Computed values

With r²SCAN+rVV10, we obtain for Tl2PbHgBr6 in R3 an EFG tensor eigenvalue Vzz for Pb of 4.38 ×10²¹ V/m² and a η of the EFG at Pb of 0.00. With r²SCAN+rVV10 shifted to the HSE06 gap, we obtain for WMo₃Te₄Se₄ in #156 a calculated blueshift of the absorption onset from the bandgap of 0.81 eV, an energy at which direct absorption first reaches 10 per micrometre of 1.62 eV, an α_dir(589 nm) of 23 per μm and a η_max of an ideal 0.5 μm thick solar cell (direct transitions only) of 10.5 %. Calculations on Ti4Nb4Ir in I4/mmm with r2SCAN meta-GGA yield a Drude plasma energy ħΩ_p of 3.77 eV, an rms band velocity at the Fermi level of 2.60 ×10⁵ m/s, a figure of merit ρ0λ of 9.76 ×10⁻¹⁶ Ω m², a minimum unscreened plasma frequency of 2.88 eV, a largest principal value of ωp of 5.09 eV and a ρλ product along the best axis of 5.54 ×10⁻¹⁶ Ω m². Calculations on K2CeSbSe4 in P2/m with r²SCAN+rVV10 yield an electron band mass of 0.37 mₑ. Calculations on BaNiNpO₆ in #5 with r²SCAN+U yield a largest magnetic moment from the spin density integrated over an atomic sphere of 0.98 μ_B. Calculations on ordered Hf₀.₈Ti₀.₂C in #87 with r2SCAN meta-GGA yield a volume-normalized absorption cross section of a small nanosphere in water (400–700 nm) of 15 μm²/μm³ and a volume-normalized absorption cross section of a small nanosphere in water (700–1350 nm) of 6.7 μm²/μm³. With r²SCAN shifted to the HSE06 gap, we obtain for CsWSbO6 in Ima2 an energy at which direct absorption first reaches 1 per micrometre of 4.62 eV, a calculated blueshift of the absorption onset from the bandgap of 0.26 eV, an energy at which direct absorption first reaches 10 per micrometre of 4.81 eV, an α_dir(589 nm) of 0.00 per μm and a η_max of an ideal 0.5 μm thick solar cell (direct transitions only) of 0.0 %. With r2SCAN meta-GGA, we obtain for CaZr₂S₄ in #63 a volume-normalized absorption cross section of a small nanosphere in water (400–700 nm) of 11 μm²/μm³ and a volume-normalized absorption cross section of a small nanosphere in water (700–1350 nm) of 13 μm²/μm³.